Simulation summary

With rigid-ion Morse (force field), we obtain for SnGeSi2O8 in #35 (under biaxial strain of -2% in the (001) plane) an energy relative to the unstrained cell of 11.93 meV/atom and a mean in-plane stress, positive in tension of -10.50 GPa.

Calculations on Nb4VN5 in C2/m with DFT-r2SCAN (remark: not the ground state) yield a calculated band gap of 0.00 eV.

With DFT-PBE, we obtain for Ba3ZrTi2O9 in #65 a lattice constant a of 5.774 Å, a lattice constant b of 17.32 Å, a lattice constant c of 4.113 Å, a density of 6.000 g/cm³ and a mean distance to the nearest neighbour of 2.171 Å.

Calculations on CsCl-type LaZn with DFT-PBEsol yield a density of states within about 0.2 eV of the Fermi level of 1.004 states/eV per atom and a mean Fermi velocity of 4.294 10⁵ m/s.